DFT results

crystal & system & theory & remark & Ta 4f7/2 BE (vs. E_F, one-point calibration to experiment) [eV] & Ta 4f7/2 chemical shift referenced to the substrate's own Ta 4f7/2 line [eV] & initial-state contribution to the substrate-referenced tantalum 4f7/2 binding-energy shift [eV] & relaxation contribution to the Ta 4f7/2 chemical shift with respect to the substrate peak [eV] \\
\hline
adsorbate-free Ta(110) & surface Ta atom (bonded to 10 Ta, and to N of the adsorbate; level with the adsorbate-free surface's top heavy atom; one of 2 alike) beside the adsorbed product of the step NH3 → NH2* + H* (NH3 dissociates at a bond to H), surface coverage 0.81 nm⁻² & r2SCAN ΔSCF on r2SCAN+rVV10 geometries & the product may have lower forms & 22.08 & 0.51 & 0.63 & -0.12 \\